Simulation summary

| Crystal | Case | Functional | Remark | Result |
|---|---|---|---|---|
| adlayer of tmm on Ru(10-15) | 1.35 nm² cell, tmm: trimethylenemethane | r2SCAN+rVV10//rev-vdW-DF2 | may be too high, as it was run without spin | mean reaction energy per adsorbate for forming the adlayer from CH4(g) and H2(g), at 0.7 nm⁻² 2.10 eV; mean reaction energy per adsorbate for forming the adlayer from CH4(g) and H2(g), at 1.5 nm⁻² 2.18 eV; mean reaction energy per adsorbate for forming the adlayer from CH4(g) and H2(g), at 3.0 nm⁻² 2.40 eV; mean reaction energy per adsorbate for forming the adlayer from CH4(g) and H2(g), at 3.7 nm⁻² 2.80 eV |
| an adlayer of dmap on Al-terminated θ-CuAl2(001) | 1.46 nm² cell, dmap: 1-dimethylamino-2-propoxide | optB88-vdW//rev-vdW-DF2 | not checked against measurements; the surface itself rearranges; may be far too high, as forms that rebuild the surface were set aside | coverage-dependent average formation energy per adsorbate, θ = 4.8 nm⁻², relative to CH4, H2O, NH3 and H2 in the gas phase 3.17 eV |